DFT results

Compound, Space group, System, Functional, Remark, Result
Zn2Si2PAs3, "C2, no. 5", +1% biaxial strain in the (001) plane, PET-OMat-S (machine-learned potential), -, E(ε) − E(0) 1.879 meV/atom; average of the two in-plane principal stresses (tension taken as positive) 1.385 GPa
BaRh2Sn, R-3m, -, PET-OMAD-S (machine-learned potential), without LO-TO splitting, highest-frequency Γ mode without LO–TO splitting 218 1/cm